Simulation summary

Calculations on ScSbNi2O6 in R3, No. 146 (-1.5% biaxial (11-20) strain at constant perpendicular cell length) with HSE06 (remark: not the ground state) yield a lowest optical phonon frequency at Γ (imaginary shown as negative) of 186.2 cm^-1.
Calculations on RbTlSe in R3m, No. 160 with PBEsol yield a lowest optical phonon frequency at Γ (imaginary shown as negative) of 64.72 cm^-1, an orientationally averaged electronic relative permittivity εr,∞ of 6.083 and a static refractive index n(0) averaged over directions of 2.466.
With CHGNet 0.3.0 (machine-learned potential), we obtain for Ca2MnO3 in Immm (on the lattice of Ca2CuO3) a lowest optical phonon frequency at Γ (imaginary shown as negative) of 67.08 cm^-1.
Calculations on PdAl2 in Fm-3m (+2.4% biaxial strain in the (001) plane) with optB88-vdW yield a lowest optical phonon frequency at Γ (imaginary shown as negative) of 205.7 cm^-1.
With r²SCAN, we obtain for Ba2OTe in P4/nmm, No. 129 (+1.5% shear, axes [001] and [100]) a lowest optical phonon frequency at Γ (imaginary shown as negative) of 36.54 cm^-1, an orientationally averaged electronic relative permittivity εr,∞ of 4.835 and a static refractive index n(0) averaged over directions of 2.199.
Calculations on Rb2AgInF6 in Fm-3m, No. 225 with LDA yield a lowest optical phonon frequency at Γ (imaginary shown as negative) of -79.13 cm^-1.
With PET-OMAD-S (machine-learned potential), we obtain for V2PdSi2 in Immm, No. 71 a lowest optical phonon frequency at Γ (imaginary shown as negative) of 145.2 cm^-1.
With PBEsol, we obtain for HfNbW2C4 in Pmm2, No. 25 a lowest optical phonon frequency at Γ (imaginary shown as negative) of 58.56 cm^-1.